Computed values

Q: What does DFT-r2SCAN give for a V4CuTe8(001) slab (space group F-43m, no. 216) (5.4-Å-thick slab)?
A: The total magnetic moment per atom is 0.46 μB/atom.

Q: What does DFT-PBEsol give for a neutral vacancy on the Zn sublattice in MgZrRhZn (space group F-43m, no. 216) (32-atom supercell, referenced to the pure elements)?
A: The formation enthalpy is 0.95 eV.

Task: estimate the DFT-r2SCAN result for a neutral In interstitial in InGa2P3 (space group C2) (36-atom cell).
Answer: maximum displacement of a host atom from its unrelaxed position 2.627 Å

Task: estimate the BEEF-vdW result for Zr5ZnPb3 (space group P63/mcm).
Answer: electronic DOS in a window of about ±0.4 eV centered on the Fermi energy 0.748 states/eV per atom

Task: estimate the vdW-DF3-opt2 result for an InGa4Bi(11-20) slab (space group P6/mmm, no. 191) (9.5-Å-thick slab) (remark: doubtful).
Answer: electronic DOS in a window of about ±0.2 eV centered on the Fermi energy 0.381 states/eV per atom

Task: estimate the DFT-PBEsol result for a Cs2ZnSi(010) slab (space group Cmcm, no. 63) (11.6-Å-thick slab).
Answer: surface energy σ 0.39 J m⁻²

Q: What does r2SCAN+SOC give for Ta3Nb2VC6 (space group C2/m)?
A: The electronic DOS in a window of about ±0.4 eV centered on the Fermi energy is 0.396 states/eV per atom.

Task: estimate the DFT-PBEsol result for MgSbAs (space group Cmc2_1, no. 36).
Answer: enthalpy of formation -0.19 eV/atom

Task: estimate the DFT-r2SCAN result for the (110) surface of PtNi2CuAl4 (space group P4mm) (10.3 Å film).
Answer: electronic DOS in a window of about ±0.2 eV centered on the Fermi energy 0.356 states/eV per atom

Task: estimate the DFT-r2SCAN result for a Ca-on-Sr substitution in double perovskite strontium aluminum tantalate (1/8 substitution).
Answer: lattice constant a 7.772 Å, mean distance between the dopant and its 12 nearest neighbours 2.729 Å and relative change in volume per atom -0.558 %

Task: estimate the HISS result for a Nb-on-Ti substitution in TiGaAl (space group I4_1/amd, no. 141) (1/8 substitution).
Answer: electronic DOS in a window of about ±0.4 eV centered on the Fermi energy 0.322 states/eV per atom

Task: estimate the r2SCAN+rVV10 result for a BaLa2Se3(10-10) slab (space group P-3m1, no. 164) (15.0-Å-thick slab).
Answer: electronic DOS in a window of about ±0.2 eV centered on the Fermi energy 0.577 states/eV per atom